DFT results

formula & system & method & remark & change in ionisation energy from the bare film (from the bulk band edge, mean of both faces) [eV] \\
\hline
a free-standing (001) film of 6 cation layers cut from monoclinic (P21/c) ZrO2 & with 1 NH3 taken up on each face per 27 Å² cell & one-shot HSE06 on r²SCAN+rVV10 orbitals and geometries & not checked against measurements; sensitive to the arrangement of H & -1.11 \\